DFT results

r²SCAN gives Ti3PdC2 [P63/mmc] a rigidity modulus of 78.7 GPa, a Young's modulus of elasticity of 209 GPa, a negative ratio of transverse to axial strain of 0.32, a theoretical density of 6.24 g/cm3, a K of 197 GPa and an elastic anisotropy index Aᵁ of 0.87.
r²SCAN predicts that tetragonal YFe2GeP [No. 107] has a rigidity modulus of 61.6 GPa, a Young's modulus of elasticity of 158 GPa, a negative ratio of transverse to axial strain of 0.28, a theoretical density of 6.47 g/cm3, a K of 123 GPa and an elastic anisotropy index Aᵁ of 0.15.
r²SCAN gives orthorhombic ordered Hf0.5Ti0.5AsTe [No. 44] a rigidity modulus of 66.0 GPa, a Young's modulus of elasticity of 158 GPa, a negative ratio of transverse to axial strain of 0.19, a theoretical density of 8.16 g/cm3, a K of 85.5 GPa and an elastic anisotropy index Aᵁ of 0.24.
r²SCAN predicts that PdPtZn [Pm] has a rigidity modulus of 64.7 GPa, a Young's modulus of elasticity of 175 GPa, a negative ratio of transverse to axial strain of 0.35, a theoretical density of 14.1 g/cm3, a K of 195 GPa and an elastic anisotropy index Aᵁ of 0.75.
r²SCAN gives monoclinic strontium palladium zirconium sulfide SrPdZrS3 [No. 11] a rigidity modulus of 21.0 GPa, a Young's modulus of elasticity of 57.3 GPa, a negative ratio of transverse to axial strain of 0.36, a theoretical density of 5.01 g/cm3, a K of 67.8 GPa and an elastic anisotropy index Aᵁ of 12.
r²SCAN gives kyawthuite (BiSbO4) a rigidity modulus of 64.3 GPa, a Young's modulus of elasticity of 159 GPa, a negative ratio of transverse to axial strain of 0.23, a theoretical density of 8.31 g/cm3, a K of 84.2 GPa and an elastic anisotropy index Aᵁ of 2.2.
r2SCAN+rVV10 gives NH4Sn(SO4)F [P21/c] a rigidity modulus of 12.2 GPa, a Young's modulus of elasticity of 31.6 GPa, a negative ratio of transverse to axial strain of 0.30, a theoretical density of 3.09 g/cm3, a K of 24.0 GPa and an elastic anisotropy index Aᵁ of 0.96.
r²SCAN predicts that tetragonal Zr-Pd-Ga compound Zr2PdGa2 [No. 127] has a rigidity modulus of 64.6 GPa, a Young's modulus of elasticity of 167 GPa, a negative ratio of transverse to axial strain of 0.30, a theoretical density of 7.91 g/cm3, a K of 136 GPa and an elastic anisotropy index Aᵁ of 1.4.
r²SCAN predicts that monoclinic Mg3PtO2(BO3)2 [No. 12] has a rigidity modulus of 77.0 GPa, a Young's modulus of elasticity of 198 GPa, a negative ratio of transverse to axial strain of 0.29, a theoretical density of 5.07 g/cm3, a K of 152 GPa and an elastic anisotropy index Aᵁ of 0.91.
r²SCAN predicts that tetragonal Mg-Rh-Bi compound Mg2RhBi [No. 123] has a rigidity modulus of 17.6 GPa, a Young's modulus of elasticity of 48.1 GPa, a negative ratio of transverse to axial strain of 0.37, a theoretical density of 7.32 g/cm3, a K of 53.5 GPa and an elastic anisotropy index Aᵁ of 4.1.
r²SCAN predicts that ZrTiSi2Se2 [P4mm] has a rigidity modulus of 44.8 GPa, a Young's modulus of elasticity of 106 GPa, a negative ratio of transverse to axial strain of 0.18, a theoretical density of 5.40 g/cm3, a K of 17.9 GPa and an elastic anisotropy index Aᵁ of 16.
r2SCAN+U predicts that orthorhombic strontium lanthanum vanadium oxide Sr3LaV2O8 [No. 38] has a rigidity modulus of 80.2 GPa, a Young's modulus of elasticity of 203 GPa, a negative ratio of transverse to axial strain of 0.26, a theoretical density of 5.61 g/cm3, a K of 144 GPa and an elastic anisotropy index Aᵁ of 0.02.
r²SCAN gives LaGe3 [R-3m] a rigidity modulus of 33.8 GPa, a Young's modulus of elasticity of 87.4 GPa, a negative ratio of transverse to axial strain of 0.29, a theoretical density of 6.74 g/cm3, a K of 69.9 GPa and an elastic anisotropy index Aᵁ of 0.21.
r2SCAN+U gives tetragonal strontium lanthanum molybdenum oxide SrLaMo2O8 [No. 82] a rigidity modulus of 36.9 GPa, a Young's modulus of elasticity of 97.9 GPa, a negative ratio of transverse to axial strain of 0.33, a theoretical density of 5.25 g/cm3, a K of 91.6 GPa and an elastic anisotropy index Aᵁ of 1.0.
r²SCAN gives NiSnOS [P-1] a rigidity modulus of 25.2 GPa, a Young's modulus of elasticity of 61.7 GPa, a negative ratio of transverse to axial strain of 0.22, a theoretical density of 5.58 g/cm3, a K of 30.0 GPa and an elastic anisotropy index Aᵁ of 2.3.
r²SCAN gives Zn2GeSiAs4 [I-42m] a rigidity modulus of 45.3 GPa, a Young's modulus of elasticity of 113 GPa, a negative ratio of transverse to axial strain of 0.24, a theoretical density of 5.02 g/cm3, a K of 73.2 GPa and an elastic anisotropy index Aᵁ of 0.49.
r²SCAN predicts that cubic Ho-Ni-Au compound HoNi4Au [No. 216] has a rigidity modulus of 74.2 GPa, a Young's modulus of elasticity of 194 GPa, a negative ratio of transverse to axial strain of 0.30, a theoretical density of 12.1 g/cm3, a K of 165 GPa and an elastic anisotropy index Aᵁ of 0.04.
r2SCAN+rVV10 gives monoclinic Ba2SnSe2S2 [No. 11] a rigidity modulus of 16.1 GPa, a Young's modulus of elasticity of 41.6 GPa, a negative ratio of transverse to axial strain of 0.29, a theoretical density of 4.76 g/cm3, a K of 32.5 GPa and an elastic anisotropy index Aᵁ of 1.3.
r²SCAN gives BiSc2NbO8 [Cmmm] a rigidity modulus of 87.1 GPa, a Young's modulus of elasticity of 226 GPa, a negative ratio of transverse to axial strain of 0.30, a theoretical density of 5.82 g/cm3, a K of 179 GPa and an elastic anisotropy index Aᵁ of 1.7.
r²SCAN gives TbAg2Si2 [I4/mmm] a rigidity modulus of 59.9 GPa, a Young's modulus of elasticity of 152 GPa, a negative ratio of transverse to axial strain of 0.26, a theoretical density of 7.79 g/cm3, a K of 107 GPa and an elastic anisotropy index Aᵁ of 0.12.
r²SCAN predicts that tetragonal lanthanum palladium phosphide LaPd4P2 [No. 136] has a rigidity modulus of 37.0 GPa, a Young's modulus of elasticity of 102 GPa, a negative ratio of transverse to axial strain of 0.38, a theoretical density of 8.88 g/cm3, a K of 143 GPa and an elastic anisotropy index Aᵁ of 1.2.
r²SCAN predicts that Mg4AgAu3 [R-3m] has a rigidity modulus of 32.5 GPa, a Young's modulus of elasticity of 86.5 GPa, a negative ratio of transverse to axial strain of 0.33, a theoretical density of 9.38 g/cm3, a K of 85.8 GPa and an elastic anisotropy index Aᵁ of 2.5.
r²SCAN gives monoclinic La2Si3O9 [No. 12] a rigidity modulus of 83.5 GPa, a Young's modulus of elasticity of 215 GPa, a negative ratio of transverse to axial strain of 0.29, a theoretical density of 5.35 g/cm3, a K of 162 GPa and an elastic anisotropy index Aᵁ of 0.39.
r²SCAN gives trigonal La-Sc-Pd-Sn compound LaScPd2Sn2 [No. 164] a rigidity modulus of 41.7 GPa, a Young's modulus of elasticity of 109 GPa, a negative ratio of transverse to axial strain of 0.30, a theoretical density of 7.75 g/cm3, a K of 88.9 GPa and an elastic anisotropy index Aᵁ of 0.61.